harmonic transition-state theory on RPBE//rev-vdW-DF2 gives the reaction CH3C(CH)NC* → CH3C(C)NC* + H* on Ni(111) a log10 k_f(200 °C) in s⁻¹ of 9.8, a log10 k_f(300 °C) in s⁻¹ of 10.3, a log10 k_f(400 °C) in s⁻¹ of 10.8 and a log10 of the reverse rate constant in s⁻¹ at 300 °C, per site at unit coverages of 8.2.
DD-PBE0 gives N on O's site in amorphous In2O3 (at an O site originally bonded to In at 2.12 Å, In at 2.15 Å, In at 2.17 Å, In at 2.47 Å) (remark: a learned potential made the glass; not checked against measurements, and a related check on crystals missed; one site in one model; includes a lasting rearrangement of the glass) an E_c − ε(+/-) of 0.41 eV and an ε(+/-) − E_v of 2.25 eV.
HSE06 on r2SCAN geometries predicts that an O atom (bonded to 1 In, 1 Ga and 2 Zn; 3.20 Å from the defect) at an O vacancy holding one H (charge -1; as H on metal; the missing O was bonded to 1 In, 2 Ga and 1 Zn; nearest metals Zn at 1.5 Å, Ga at 1.8 Å, Ga at 2.1 Å, Zn at 2.6 Å and In at 3.6 Å) in amorphous phase of In-Ga-Zn-O with 2:3:1 cation stoichiometry (remark: such values missed their lab check; a learned potential made the glass; metals trap two of the electrons, and in HSE06 such forms are almost never as stable as charge +1) has a ¹⁷O quadrupole coupling C_Q (eQV_zz/h) of 4.71 MHz.
r2SCAN ΔSCF on r2SCAN+rVV10 geometries gives a surface Si atom (bonded to 3 N, and to O of the adsorbate; 1.2 Å below the adsorbate-free surface's top heavy atom) beside reacted Hf(OMe)4 (turned into C4H12FHfO4 (with F from the slab, on Si)) on β-Si3N4(0001) with 6.0 F and 6.0 NH per nm² (coverage 0.67 per nm²) (remark: its lab check passed, but had no case like this; other products may be lower) a Si 2p3/2 core ionization energy (relative to the vacuum level of the surface with no adsorbate, calibrated using one experimental peak) of 107.28 eV, a silicon 2p3/2 core-electron binding energy shift (ΔCEBE) from the same level in the substrate of 0.49 eV, a Si 2p3/2 core-level shift excluding final-state screening, relative to the same line of the substrate of 0.26 eV and a final-state (screening) contribution to the Si 2p3/2 binding energy shift from the substrate line of 0.23 eV.
r2SCAN+rVV10 predicts that a bilayer of WSSe (Se-W-S from the bottom) on MoSe2 with its upper layer shifted 5/6 of the cell's long diagonal from AbA AcA stacking (sites lettered from the bottom, anions in capitals, strained to a common lattice, AbA BaB is at 1/3) (remark: not checked against measurements) has a relative energy with respect to AbA BaB stacking of 49.48 meV per unit cell, an interlayer distance between facing atomic planes of 3.645 Å and a potential step ΔV (upper minus lower vacuum) of -678.6 mV.
r2SCAN+rVV10 predicts that tetrakis(dimethylamido)hafnium adsorbed on a full inhibitor layer of aniline (bound by aniline → C6H6N* + ½ H2; 4.5 per nm²), less one molecule per cell, on bare TiN(100) (1.78 nm² cell) has a min. d(H···H) between adsorbate and inhibitor of 2.11 Å, a Δz of the precursor's Hf from the undisturbed layer's top heavy atom, positive above it of 2.8 Å and a net QTAIM (Bader) charge of the adsorbed species of 0.00 e.
transition-state theory on optB88-vdW//r2SCAN+rVV10 gives the reaction OH* + AcOH → OAc* + H2O (AcOH = acetic acid) on hydroxylated monoclinic ZrO₂ (1̄11) surface with a bridging OH density of 4.5 nm⁻² (1.33 nm² slab cell, gas phase at 10 Pa) (remark: r2SCAN+rVV10 missed its lab check on sticking probabilities; an upper limit; includes a rearrangement of the surface; no saddle was found; the product isn't quite the equation's) a log10(net TOF / s⁻¹) at 150 °C, without competing reactions of 4.5, a log10(net TOF / s⁻¹) at 250 °C, without competing reactions of 4.5, a log10(net TOF / s⁻¹) at 350 °C, without competing reactions of 4.4 and a log10(net TOF / s⁻¹) at 450 °C, without competing reactions of 4.4.
ωB97M-V//ωB97X-D3(BJ) gives the gas-phase dissociation AlMe2Et⁻ → AlMeEt⁻ + CH3 (remark: not checked against measurements; the ion is at best metastable) a dissociation energy D_0 of 2.47 eV.
DD-PBE0 gives a substitutional fluorine impurity (F_O) in amorphous InGaZnO₄ prepared by melt quenching at 3 K/ps (O site, original bond lengths Ga–O 1.85 Å, Zn–O 1.96 Å, In–O 2.16 and 2.38 Å, E_F at the CBM, referenced to ½F₂ and ½O₂) (remark: a learned potential made the glass; not checked against measurements; one site in one model) a formation energy in charge state +1 of 0.35 eV.
r2SCAN+rVV10 gives an isolated slab of 5 cation layers cleaved from bulk α-Al₂O₃ (corundum, R3̄c) along the (112̄0) plane (hkl relative to a 4.8 Å × 4.8 Å × 13.0 Å cell, unpassivated) (remark: not checked against measurements) an average nearest-neighbour bond length in cation plane 1 counted inwards from the surface (mean of upper and lower faces) of 1.851 Å, an average nearest-neighbour bond length in cation plane 2 counted inwards from the surface (mean of upper and lower faces) of 1.900 Å and an average nearest-neighbour bond length in cation plane 3 counted inwards from the surface (mean of upper and lower faces) of 1.899 Å.
PBE0-D3(BJ)//ωB97X-D3(BJ) predicts that the gas-phase ion-pair formation e⁻ + RuCpCl(CO) → RuCp(CO)⁺ + Cl⁻ + e⁻ (remark: not checked against measurements) has a thermodynamic energy threshold E_thr at 0 K of 7.01 eV.
r2SCAN with half a core hole predicts that an O atom (neighbours Ga at 1.85 Å (which has 4 O), In at 2.14 Å (4 O), Zn at 2.14 Å (4 O), Zn at 2.16 Å (5 O); 2.4 Å from the defect) at an O vacancy (charge +2; the missing O was bonded to 1 In, 1 Ga and 2 Zn; nearest metals In at 2.4 Å, Zn at 2.5 Å, Zn at 2.8 Å, Ga at 3.0 Å and Ga at 3.3 Å) in amorphous phase of In-Ga-Zn-O with 1:3:2 cation stoichiometry (broadening width 1 eV, energies corrected to reproduce the experimental peak in ZnO) (remark: such values missed their lab check; a learned potential made the glass) has an E_onset (O K-edge, σ = 0.25 Mb) of 532.15 eV, an absorption-weighted mean photon energy ⟨E⟩ at the O K edge from 528 to 548 eV of 538.62 eV, an oxygen K-edge absorption peak energy (1st of 4 peaks) of 534.4 eV, a photon energy of O K-edge absorption peak 2 of 4 of 536.5 eV, a hν at O K-edge XAS peak 3 of 4 of 543.3 eV and a position of the 4th of 4 absorption peaks at the O K edge of 546.5 eV.
ωB97M-V/SMD//B3LYP-D4 predicts that the aqueous oxidation of the Si-H bond of Si-H at a corner of a ten-atom cage cut from silicon and capped with H, as on a (111) face (a cluster model of silicon) by H2O2 (alternative to the lowest reaction path found, via single-step oxidation, 3 extra explicit waters, c(etchant) = 1 mol/L) (remark: this method missed its lab check; probably too high, as this functional overestimates saddles with a long O-O bond) has a ΔG‡(25 °C, largest rise from reactants or any earlier minimum) of 174.2 kJ/mol.
r2SCAN ΔSCF on r2SCAN+rVV10 geometries predicts that a surface Ta atom (bonded to 5 N, and to F of the adsorbate; 0.5 Å below the adsorbate-free surface's top heavy atom; one of 3 alike) beside reacted hexafluorobutadiene (split into C4F2 (on N and Ta) and 4 × F (on Ta)) on bare cubic TaN(100), distorted (coverage 0.65 per nm²) (remark: its lab check passed, but had no case like this; the thin slab distorts; the surface is metastable, as it has a lower form; the slab is probably too thin, so it may be 0.4 eV off; other products may be lower) has a tantalum 4f7/2 core-electron binding energy shift (ΔCEBE) from the same level in the substrate of 0.24 eV, a Ta 4f7/2 core-level shift excluding final-state screening, relative to the same line of the substrate of 0.08 eV and a final-state (screening) contribution to the Ta 4f7/2 binding energy shift from the substrate line of 0.16 eV.
HSE06 ΔSCF on r2SCAN geometries gives N on O's site next to a vacancy of O in β-Ga2O3 in C2/m (charge +1, on the Ga site with 4 O at 1.84 to 1.87 Å, the O site with 4 Ga at 1.87 to 2.08 Å and the O site with 4 Ga at 1.87 to 2.08 Å, atom: N with 4 Ga at 1.89 to 2.02 Å, part of the defect) (remark: such values missed their lab check) a N 1s core-level shift with respect to N_O in the -1 charge state of 1.24 eV.
PBEsol predicts that La-doped rutile TiO₂ with 2 La replacing Ti and 1 O vacancy per 8 formula units (most stable arrangement found, (001)-oriented film, -2% in-plane biaxial strain, P1 symmetry, axes of the ideal rutile cell, a ≤ b) (remark: not checked against measurements; the rutile cell is partly reconstructed) has a lattice parameter a of 5.003 Å, a lattice parameter b of 5.022 Å, a lattice parameter c of 3.117 Å, a V per formula unit of 37.89 Å^3 and a maximum lattice angle deviation from 90° of 13.5 °.
one-shot HSE06 on r2SCAN+rVV10 orbitals and geometries predicts that a free-standing Hf₀.₅Zr₀.₅O₂ slab (parent phase: polar orthorhombic Pca21, orientation: (101), cation layers: 8) ([001] polar axis, Hf and Zr on alternating atomic planes, coverage per 37 Å² of 2 OH⁻ (positive face) and 2 H⁺ (negative face)) (remark: not checked against measurements) has an E(parent bulk) − E(monoclinic P21/c bulk) of 66.1 meV per cation.
HSE06 on r2SCAN geometries gives GaN (P63mc) at a doping level of 1.2×10²¹ cm⁻³ (2.78% substitution of N by S) (neutral dopants in a periodic supercell, undoped r2SCAN lattice parameters, without SOC) (remark: not checked against measurements) a VBM shift upon doping, with host-core alignment of -0.042 eV, a spectral weight P_Km(k) of the valence band edge state of 98 %, a S contribution to the valence band maximum of 1.7 %, a shift of the conduction band minimum on doping, referenced to the host atomic cores of -0.125 eV, an unfolded spectral weight of the conduction band minimum of 98 % and a S character at the bottom of the conduction band of 0.9 %.
PBE0-D3(BJ) predicts that the gas-phase reaction WO(OEt)4 → WO(OEt)3 + OEt has an interatomic distance from tungsten to the oxygen atom of the leaving ligand in the reactant of 1.907 Å, a total bond order to the leaving ligand (Wiberg-Mayer analysis) of 0.81, a k_rel (relaxed force constant) of the bond undergoing dissociation of 329 N/m, a q_Bader(leaving ligand) in the reactant of -0.56 e and a bond snapping energy (electronic, unrelaxed fragments) of 448 kJ/mol.
LDA predicts that Ga/Sb co-substituted anatase TiO₂ with 2 Ga and 2 Sb on the Ti sublattice per 8 f.u. (most stable of the configurations tested, unstressed, P2 space group, axes in the ideal anatase setting with a ≤ b) (remark: the same calculation in PBEsol on the r2SCAN+rVV10 structure missed its lab check) has an electronic dielectric constant along a of 5.09, a bb component of the electronic dielectric tensor of 5.09 and a high-frequency dielectric constant along c of 5.15.
rev-vdW-DF2 with spin-orbit coupling gives antiparallel bilayer PtS₂ with AbC AcB stacking (stacking read from the bottom up, capitals denote anions, doped in a symmetric double-gate geometry, carrier temperature 300 K, ions clamped, steps taken as upper minus lower vacuum after extrapolating each to halfway between the outermost atomic planes) (remark: the same calculation in r2SCAN+rVV10 missed its lab check) a potential step at an electron density of 3×10¹³ cm⁻² of 74.4 mV.
rev-vdW-DF2 predicts that the reaction CH3OH* → CH2OH* + H* on Rh(111) precovered with 3.0 CH2CHCH2 per nm² (1.01 nm² cell) has a length of the breaking C-H bond in the transition state of 1.45 Å, an abs(ν_imag) at the TS, rigid slab of 918 cm-1, a net charge on the adsorbate at the saddle point (Bader partitioning) of -0.07 e and a ZPE correction to E_a,fwd of -0.14 eV.
r2SCAN on HSE06 geometries predicts that the complex formed by a substitutional Sn impurity at the Si site and the O self-interstitial in alpha-quartz SiO₂ (charge +2, spin 1, about C1 symmetry, nucleus: O with 2 Si at 1.61 to 1.62 Å, 2.82 Å from the atom with the most spin) has a nuclear quadrupole coupling constant of ¹⁷O of -5.11 MHz and a Voronoi atomic spin population ρ of 0.016 electrons.
r2SCAN gives orthorhombic SrIn in Fdd2 (lattice parameters ordered b > a > c) a lattice parameter a of 10.083 Å, a lattice parameter b of 25.962 Å and a lattice parameter c of 8.419 Å.